Computed values

At the r²SCAN on r²SCAN+rVV10 geometries level, the reaction Ge-Se + H2 → Ge-H + H-Se of one molecule with one Ge-Se bond in a-GeSe (single representative bond, d(Ge–Se) = 2.4 Å, ∠Ge–Se–Ge = 96°, attacked Ge bonded to 2 Se + 2 Ge, leaving Se to 2 Ge) (remark: not checked against measurements; a learned potential made the glass) shows a reactant complex energy with respect to the isolated molecule and the empty glass of 0.16 eV.

At the PBEsol on r²SCAN+rVV10 geometries level, (0001)-oriented wurtzite Al0.86B0.14N between short-circuited vanadium-terminated VN(111) electrodes (8 cation planes across the film, ordered cation sublattice with zigzag chains of the minority species, film's in-plane lattice imposed on NaCl-type VN, no domain walls) (remark: the same calculation in r2SCAN+rVV10 missed its lab check; an interface reacted; sensitive to spin; includes any change in the interface's bonding) shows an electron barrier with polarization pointing away from the electrode minus that with it pointing toward the electrode of -0.21 eV.

According to HSE06 on r²SCAN geometries, an O atom (bonded to 2 In and 1 Zn; 3.08 Å from the defect) at an O vacancy (charge +2; the missing O was bonded to 2 In and 2 Zn; nearest metals Zn at 2.4 Å, In at 2.6 Å, Zn at 2.6 Å, In at 2.7 Å and In at 3.3 Å) in In-Ga-Zn oxide (amorphous, 5:1:3 metal atomic ratio) (remark: such values missed their lab check; a learned potential made the glass; includes a lasting rearrangement of the glass) has a ¹⁷O NMR quadrupolar coupling parameter C_Q of 5.29 MHz.

According to r²SCAN+rVV10, SiMe3(NHSiMe3) adsorbed on bare GaN(10-10) (coverage 0.55 × 10¹⁴ cm⁻², molecular state) (remark: not checked against measurements; at best metastable, as a reacted form is lower in r2SCAN+rVV10) has an adsorption energy (negative if bound) of -1.65 eV.

According to r²SCAN+rVV10//rev-vdW-DF2, the reaction Ru(acac)2(CO)2* → Ru(CH3C(O)CHC(CH2)O)(acac)(CO)2* + H* on Ru(10-15) precovered with 8.9 H per nm² (1.69 nm² cell, acac: acetylacetonate) (remark: the same calculation in rev-vdW-DF2 missed its lab check on clean surfaces' barriers; it binds differently on the clean surface) has a coverage-induced shift of the transition-state energy from its clean-surface value, both relative to the gas phase of 1.22 eV.

At the r2SCAN level, the vacancy-As pair (Vac_{Ga}–As_{Ga}) in zinc-blende GaAs (F-43m) (total magnetization (μB): 1 for q = 0, 0 for q = -1) (remark: depends on the cell's size) shows a mass-weighted displacement ΔQ between charge states 0 and -1 of 1.86 amu^½ Å and a maximum ionic displacement between the 0 and -1 charge states of 0.07 Å.

At the r²SCAN+rVV10 level, the reaction O-H* + O-SnCl3* → (O)2SnCl2* + HCl (later ligand exchange; following O-H* + SnCl4 → O-SnCl3* + HCl; the grafted Sn is bonded to one O and one OH of the surface) on hydroxylated rutile-SnO2(110) carrying 4.7 terminal OH nm⁻² and 4.7 bridging OH nm⁻² (1.29 nm² supercell) (remark: sensitive to the slab's thickness) shows a zero-point vibrational energy correction to the barrier height of -0.13 eV and a zero-point correction to ΔE_rxn, to the separated products of -0.14 eV.

According to binary-encounter-Bethe (BEB) theory on G0W0 levels//ωB97X-D3(BJ), gaseous Al2Cl6 (name: aluminium trichloride dimer) (remark: this method missed its lab check) has a total electron-impact ionization cross section at the peak of 23.8 Å².

At the HSE06 level, Mn on Zr's site in monoclinic ZrO2 (P21/c) (net spin 4 μB at charge -1 and 5 μB at charge -2) (remark: the host also self-traps holes; such energies were too low in their lab check) shows a vertical emission energy for recombination of a valence band hole with the defect in charge state -2 of 1.32 eV and an E_abs for hole photoemission to the valence band from q = -1 (vertical) of 4.38 eV.

At the CCSD(T) with measured sublimation enthalpies level, the reaction Rh(hfac)(CO)2(g) + 10/3 O3(g) + 5/2 H2(g) → Rh(s) + 7 CO2(g) + 6 HF(g) (hfac: hexafluoroacetylacetonate) shows a ΔH_298K for the reaction of -31.19 eV.

According to HISS, F on N's site with added H near the interface of Si3N4 on the polar faces of GaN (interface 1 (Si3N4 on Ga-polar GaN(0001)), 3.2 Å into the GaN) (remark: one site in one model; a metastable level in HSE06; its depth differs with its charge; the same calculation in HSE06 missed its lab check) has a (+3/+2) charge transition level above the VBM of GaN of 2.79 eV and a (+2/+1) charge transition level above the VBM of GaN of 0.60 eV.

At the r2SCAN level, Be on C's site next to O on C's site in C (Fd-3m) (in its lowest form at each charge) shows a charge-state transition level (−/2−) referenced to the VBM of 4.06 eV, a pressure dependence of the (-1/-2) level above E_V, d(E_T − E_V)/dP of 4 meV/GPa and a d[E_C − ε(-1/-2)]/dP of 1 meV/GPa.

At the r²SCAN+rVV10 level, the band of the antisymmetric deformation of CH3 bonded to Si (mixed with the antisymmetric deformation of CH3 bonded to N; 4 modes per cell) at the reacting site before the step O-H* + O-SiMe2(NMe2)* → (O)2SiMe2* + HNMe2 (earlier: SiMe2(NMe2)2 binds at O-H and loses NMe2 as HNMe2) on α-Al2O3(0001) (hydroxylated, bridging OH: 15.3 nm⁻²) (1.4 nm² surface cell) (remark: not checked against measurements) shows an infrared band strength per cell for out-of-plane polarisation of 0.2 km/mol.

At the r2SCAN level, an O atom (bonded to 3 Ga; to 4 Ga without the defect; 3.66 Å from the defect) at an O vacancy holding two H (charge +2; as one H on metal and a hydroxyl; the missing O was bonded to 1 In, 1 Ga and 1 Zn; nearest metals Ga at 2.0 Å, In at 2.2 Å, Zn at 2.2 Å, Ga at 3.2 Å and Ga at 3.8 Å) in amorphous In-Ga-Zn oxide (In:Ga:Zn = 1:4:1) (remark: not checked against measurements; a learned potential made the glass; without the cell's charged background, about 0.2 eV higher per unit of positive charge; with the core hole its sign may differ) shows an initial-state O 1s binding energy relative to the average for oxygen in the defect-free film of 0.58 eV and an O 1s binding energy shift in the initial-state approximation, relative to the same atom without the defect of 0.28 eV.

According to HSE06, Al on Si's site next to C on Si's site in beta-Si3N4 (P63/m) (net spin 1 μB at charge 0 and 0 μB at charge -1, in a metastable form at charge 0) has a mass-weighted displacement ΔQ between charge states 0 and -1 of 1.12 amu^½ Å and a maximum ionic displacement between the 0 and -1 charge states of 0.11 Å.

At the r²SCAN+rVV10 level, a single Pb atom adsorbed on W(110) shows a shortest interatomic distance to W at the top of the lowest hopping barrier of 2.86 Å, a height h at the TS of the most favorable hop, above the top atom of the clean surface of 2.48 Å, a Bader charge at the saddle point of the lowest-barrier hop of 0.14 e and an adatom spin moment magnitude (Hirshfeld) at the lowest-barrier hopping saddle point of 0.00 μ_B.

At the rev-vdW-DF2 level, an ordered monolayer of the carboxylic acid C19H38O2 (R-COOH → RCOO* + H*, R = octadecyl, H* on a surface anion) on clean h-La2O3(0001) surface (2.99 molecules per square nanometre, with 2 in the computational cell) (remark: not checked against measurements; includes a rearrangement of the surface) shows a grafting energy per molecule from the vapour onto the ungrafted surface (favourable when negative) of -3.25 eV and an energy change per unit area on reaction of the gas with the uncoated surface (negative if energy is released) of -9.7 eV/nm².

According to HISS, an O self-interstitial in ordered Hf0.5Zr0.5O2 (Pc) (total magnetic moment 0 μB for q = +2 and 1 μB for q = +1, metastable configuration at q = +1) (remark: a lower electronic state was found; one charge is never the lowest (negative U); such values missed their lab check) has a vertical emission energy for radiative capture of an electron by the defect in charge state +2 of 0.30 eV.

At the r²SCAN+rVV10 level, the ligand transfer F* + In(CH3)3 → CH3* + InF(CH3)2, which hands CH3 to a top Al atom (originally bonded to 4 F and 2 O) on amorphous AlOF (1.39 nm² supercell) (remark: not checked against measurements; one site of one small amorphous model; the starting site has a lower form) shows an energy of the lowest-energy bound state located relative to the separated reactants of -2.01 eV and an E(separated products) − E(most strongly bound state found) of 2.99 eV.

At the G0W0@ωB97X-D3(BJ)//ωB97X-D3(BJ) level, gaseous Ru(PhEt)(dmbd) (name: (2,3-dimethylbutadiene)(ethylbenzene)ruthenium) (remark: not checked against measurements) shows a BE of occupied level 1 (levels counted from the highest, degeneracies grouped) of 6.7 eV, a BE of occupied level 2 (levels counted from the highest, degeneracies grouped) of 7.1 eV, a BE of occupied level 3 (levels counted from the highest, degeneracies grouped) of 7.5 eV, a BE of occupied level 4 (levels counted from the highest, degeneracies grouped) of 7.8 eV, a BE of occupied level 5 (levels counted from the highest, degeneracies grouped) of 8.5 eV and a BE of occupied level 6 (levels counted from the highest, degeneracies grouped) of 9.9 eV.

At the PBEsol on HSE06 geometries level, a Hf substitutional on Y in cubic Y2O3 (Ia-3) (charge 0, spin 1/2, on the Y site with 6 O at a mean 2.28 Å, about C1 symmetry, nucleus: Y with 6 O at 2.24 to 2.38 Å, 3.82 Å from the atom with the most spin) shows a Voronoi spin population of the atom of 0.141 electrons.

According to r2SCAN, vacancy-mediated migration of Ir in hexagonal MoP (P-6m2) (replacing molybdenum, with a molybdenum-site vacancy as its partner) (remark: this method missed its lab check; a structure wasn't relaxed in its final electronic state; a saddle isn't fully relaxed; an upper bound) has an activation energy for diffusion with a frozen-in vacancy concentration of 3.57 eV.

At the r2SCAN level, diffusion of the pair of substitutional Mg and a vacancy on Al sites along the (211) twin boundary in θ-CuAl2 (remark: not checked against measurements) shows a point-defect segregation energy from bulk CuAl2 (negative if exothermic) of -0.47 eV.

According to r2SCAN, the F-Ca pair (F_{O}–Ca_{La}) in rhombohedral LaAlO3 (R-3c) (charge state 0) (remark: such values missed their lab check) has an initial-state O 1s core-level binding-energy shift relative to the perfect crystal, averaged over 4 atoms 2.5 Å from the defect center of -0.04 eV, an initial-state O 1s core-level binding-energy shift relative to the perfect crystal, averaged over 4 atoms 3.3 Å from the defect center of -0.14 eV, an initial-state O 1s core-level binding-energy shift relative to the perfect crystal, averaged over 4 atoms 3.6 Å from the defect center of 0.08 eV and an initial-state O 1s core-level binding-energy shift relative to the perfect crystal, averaged over 2 atoms 4.2 Å from the defect center of 0.12 eV.

According to rev-vdW-DF2, the reaction 1/2 [Cu(Me-amd)]2(g) + 1/2 B2H6(g) → Cu(s) + BH2N(C(CH3)(NCH3))(CH3)(g) + 1/2 H2(g) (Me-amd: N,N'-dimethylacetamidinate) (remark: this method missed its lab check, putting depositions too far uphill) has a reaction energy (electronic) of -1.13 eV, a reaction Gibbs energy at 200 °C with all gaseous species at partial pressures of 1 bar of -1.57 eV, a reaction Gibbs energy at 300 °C with all gaseous species at partial pressures of 1 bar of -1.65 eV and a reaction Gibbs energy at 400 °C with all gaseous species at partial pressures of 1 bar of -1.73 eV.

At the r²SCAN + transition-state theory with r²SCAN vibrations level, orthorhombic Al6Re (Cmcm) (0.2 at.% Re-rich) (remark: this method missed its lab check on diffusion in compounds; a lower path may exist) shows an activation energy for net-transport (non-tracer) diffusion of whole formula units along the a axis at 300 °C of 2.32 eV, a log10 of the mass-transport (not tracer) diffusion coefficient of whole formula units in cm²/s at 100 °C along the a axis of -33.2, a log10 of the mass-transport (not tracer) diffusion coefficient of whole formula units in cm²/s at 300 °C along the a axis of -22.2, a log10 of the mass-transport (not tracer) diffusion coefficient of whole formula units in cm²/s at 400 °C along the a axis of -19.2, a pre-exponential factor of the net-transport (non-tracer) diffusion coefficient of whole formula units along the a axis of 0.02 cm²/s and an activation volume of the non-tracer, net-transport diffusivity of entire formula units in the [100] direction of -0.26 atomic volumes.

At the HSE06 on r²SCAN geometries level, an O atom (bonded to 1 In, 1 Ga and 2 Zn; 3.16 Å from the defect) at an O vacancy with one H 2.1 Å away (charge -1; as H on metal; the missing O was bonded to 1 Ga and 2 Zn; the metals nearest to the vacant site are Ga at 1.5 Å, Zn at 1.6 Å, Zn at 1.9 Å, Ga at 3.3 Å and Zn at 3.4 Å) in In-Ga-Zn oxide (amorphous, 1:1:4 metal atomic ratio) (remark: such values missed their lab check; a learned potential made the glass; it may ionize in a larger cell; metals trap two of the electrons, and in HSE06 such forms are almost never as stable as charge +1) shows a ¹⁷O NMR quadrupolar coupling parameter C_Q of -2.42 MHz.

At the PBEsol on rescaled r²SCAN geometries level, cleavage on the (210) plane of Ir (Fm-3m) (cut between atomic planes 0.86 Å apart) (remark: not checked against measurements) shows a relaxed cleavage energy (sum over both faces, 1×1 cell) of 7.10 J/m^2, an unrelaxed work of separation (both surfaces combined) of 7.55 J/m^2 and a σ_max of the rigid traction–separation curve (estimated at the r²SCAN peak position) of 43.7 GPa.

According to r2SCAN, the Li-Cl pair (Li_{Zn}–Cl_{Se}) in sphalerite ZnSe (charge state 0) has an average partial charge from Bader analysis of 3 zinc atoms 3.1 Å away from the defect center of 0.84 e, an average partial charge from Bader analysis of 3 selenium atoms 3.2 Å away from the defect center of -0.90 e, an average partial charge from Bader analysis of 5 zinc atoms 4.2 Å away from the defect center of 0.80 e, an average partial charge from Bader analysis of 3 selenium atoms 4.9 Å away from the defect center of -0.80 e and an average partial charge from Bader analysis of 2 zinc atoms 5.2 Å away from the defect center of 0.80 e.

At the r²SCAN on r²SCAN+rVV10 geometries level, one triplet O2 molecule in a-As2Se3 (diffusion bottleneck in a single cell, its center 1.95 Å from the closest atom of the guest-free glass, closest contact d(O–As) = 2.74 Å) (remark: not checked against measurements; a learned potential made the glass; the search can miss sites where the gas takes an electron or reacts; the top is approximate, as no saddle converged) shows a percolation barrier for permeation through the glass, measured from the free gas of 0.92 eV and a diffusion barrier (highest point on the lowest-barrier path through the glass, relative to the lowest-energy site) of 0.87 eV.

At the r2SCAN level, the polar Pca2₁ phase of Hf0.5Zr0.5O2 with 12.5 cat.% Sc and compensating vacancies on 3.12% of O sites (Hf14Zr14Sc4O62 SQS supercell, one configuration, matched to the polar phase's (001) plane at 0% biaxial strain, own lowest-energy orientation) (remark: not checked against measurements) shows a min(a_pc, b_pc, c_pc) of 5.054 Å, an intermediate pseudocubic lattice parameter of 5.096 Å and a long-axis lattice parameter of the pseudocubic cell of 5.235 Å.

According to DD-r²SCAN, the O-S pair (O_{i}–S_{Si}) in Si-I (total magnetic moment 1 μB for q = +1 and 0 μB for q = 0, metastable configuration at q = 0) (remark: from an extrapolated curve; such values missed their lab check) has an E(q = 0, R_eq of q = +1) − E(q = 0, R_eq of q = 0) of 0.16 eV and an electron–phonon coupling strength (Huang–Rhys factor) in charge state 0, from the geometry of charge state +1 of 9.7.